Calculated properties

| compound | case | theory | dipole moment (0.8 Å apart) [D] | dipole moment (0.9 Å apart) [D] | dipole moment (1 Å apart) [D] | dipole moment (1.1 Å apart) [D] | dipole moment (1.2 Å apart) [D] | dipole moment (1.3 Å apart) [D] |
|---|---|---|---|---|---|---|---|---|
| B–Cu pair (neutral atoms, isolated) | lowest-lying state found, taken as positive with the positive pole at Cu | scalar-relativistic r²SCAN | -0.01 | 0.11 | 0.30 | 0.55 | 0.83 | 1.11 |